Simulation summary

At the HSE06 + SOC level, ordered Hf0.5Zr0.5S3 (Pm, monoclinic) shows a σ/τ in the direction of maximum conductivity at zero doping and T = 900 K of 0.00016 ×10¹⁸ per Ω m s, an undoped σ/τ along the second-best conducting axis at 900 K of 3.9e-05 ×10¹⁸ per Ω m s and an undoped electrical conductivity over relaxation time along the third principal axis at 900 K of 5.7e-06 ×10¹⁸ per Ω m s.
According to r2SCAN + SOC, Sn3Bi2Te2S4 (R-3m, rhombohedral) (remark: The undoped crystal's own electrons and holes change the coefficient by 10 μV/K or more up to 10¹⁹ per cm³ at 300 K, up to 10²⁰ at 600 K and up to 10²⁰ at 900 K, and the second set's often at heavier doping and lower temperature too. Those values hang on the gap, and on giving electrons and holes the same relaxation time. r2SCAN usually makes a gap too narrow. HSE06 gives these bands a gap of 0.12 eV) has an undoped electrical conductivity over relaxation time along the c axis at 300 K of 0.70 ×10¹⁸ per Ω m s, an undoped electrical conductivity over relaxation time along the c axis at 600 K of 1.8 ×10¹⁸ per Ω m s and an undoped electrical conductivity over relaxation time along the c axis at 900 K of 3.1 ×10¹⁸ per Ω m s.
At the HSE06 + SOC level, Mg2Al2Se5 (magnesium aluminum selenide) (P-3m1, trigonal) shows an electrical conductivity per relaxation time σ/τ of the undoped material at 900 K of 1.9e-05 ×10¹⁸ per Ω m s.
According to r2SCAN + SOC, foordite (tin niobate) has a σ/τ in the direction of maximum conductivity at zero doping and T = 900 K of 0.00015 ×10¹⁸ per Ω m s, an undoped σ/τ along the second-best conducting axis at 900 K of 5.2e-05 ×10¹⁸ per Ω m s and an undoped electrical conductivity over relaxation time along the third principal axis at 900 K of 5.1e-05 ×10¹⁸ per Ω m s.
At the r2SCAN + SOC level, Sc4OsCl4 (scandium osmium chloride) (C2/c, monoclinic) (remark: The undoped crystal's own electrons and holes change the coefficient by 10 μV/K or more up to 10¹⁸ per cm³ at 600 K and up to 10²⁰ at 900 K, and the second set's often at heavier doping and lower temperature too. Those values hang on the gap, and on giving electrons and holes the same relaxation time. r2SCAN usually makes a gap too narrow. HSE06 gives these bands a gap of 1.30 eV) shows an undoped electrical conductivity over relaxation time along the third principal axis at 900 K of 0.037 ×10¹⁸ per Ω m s.
At the r2SCAN + SOC level, BaP4Te2 (Pnma, orthorhombic) (remark: The undoped crystal's own electrons and holes change the coefficient by 10 μV/K or more up to 10¹⁸ per cm³ at 900 K, and the second set's often at heavier doping and lower temperature too. Those values hang on the gap, and on giving electrons and holes the same relaxation time. r2SCAN usually makes a gap too narrow. HSE06 gives these bands a gap of 1.64 eV) shows an electrical conductivity per relaxation time σ/τ of the undoped material at 600 K of 3.1e-05 ×10¹⁸ per Ω m s.
According to r2SCAN + SOC, Ca4SiN4 (P2_1/c, monoclinic) (remark: The holes are so heavy that they may hop rather than move in bands, which the calculation assumes) has a σ/τ in the direction of maximum conductivity at zero doping and T = 900 K of 0.00014 ×10¹⁸ per Ω m s, an undoped σ/τ along the second-best conducting axis at 900 K of 9.9e-05 ×10¹⁸ per Ω m s and an undoped electrical conductivity over relaxation time along the third principal axis at 900 K of 6.5e-05 ×10¹⁸ per Ω m s.
According to r2SCAN + SOC, AgCuAl2O4 (silver copper aluminum oxide) (P-6m2, hexagonal) (remark: The undoped crystal's own electrons and holes change the coefficient by 10 μV/K or more up to 10¹⁸ per cm³ at 900 K, and the second set's often at heavier doping and lower temperature too. Those values hang on the gap, and on giving electrons and holes the same relaxation time. r2SCAN usually makes a gap too narrow. HSE06 gives these bands a gap of 2.34 eV) has an electrical conductivity per relaxation time σ/τ of the undoped material at 600 K of 8.1e-05 ×10¹⁸ per Ω m s.
At the HSE06 + SOC level, Sr5Bi2OS (P4/mmm) shows a σaa/τ at zero doping and T = 600 K of 0.00072 ×10¹⁸ per Ω m s, a σaa/τ at zero doping and T = 900 K of 0.024 ×10¹⁸ per Ω m s, an undoped electrical conductivity over relaxation time along the c axis at 600 K of 0.00020 ×10¹⁸ per Ω m s and an undoped electrical conductivity over relaxation time along the c axis at 900 K of 0.0068 ×10¹⁸ per Ω m s.
At the r2SCAN + SOC level, Bi6GeTe10 (R-3m, rhombohedral) (remark: The undoped crystal's own electrons and holes change the coefficient by 10 μV/K or more up to 10¹⁹ per cm³ at 300 K, up to 10²⁰ at 600 K and up to 10²⁰ at 900 K, and the second set's often at heavier doping and lower temperature too. Those values, of which some even have their sign reversed, hang on the gap, and on giving electrons and holes the same relaxation time. r2SCAN usually makes a gap too narrow. HSE06 gives these bands a gap of 0.02 eV) shows an undoped electrical conductivity over relaxation time along the c axis at 300 K of 0.052 ×10¹⁸ per Ω m s and an undoped electrical conductivity over relaxation time along the c axis at 600 K of 0.42 ×10¹⁸ per Ω m s.
According to HSE06 + SOC, cubic antiperovskite copper palladium nitride has an electrical conductivity per relaxation time σ/τ of the undoped material at 300 K of 18 ×10¹⁸ per Ω m s, an electrical conductivity per relaxation time σ/τ of the undoped material at 600 K of 27 ×10¹⁸ per Ω m s and an electrical conductivity per relaxation time σ/τ of the undoped material at 900 K of 36 ×10¹⁸ per Ω m s.
At the r2SCAN + SOC level, BaAgBiSe3 (barium silver bismuth selenide) (P2_1/m, monoclinic) (remark: The undoped crystal's own electrons and holes change the coefficient by 10 μV/K or more up to 10¹⁸ per cm³ at 600 K and up to 10¹⁹ at 900 K, and the second set's often at heavier doping and lower temperature too. Those values, of which some even have their sign reversed, hang on the gap, and on giving electrons and holes the same relaxation time. r2SCAN usually makes a gap too narrow. HSE06 gives these bands a gap of 1.00 eV) shows an undoped electrical conductivity over relaxation time along the third principal axis at 300 K of 6.7e-07 ×10¹⁸ per Ω m s.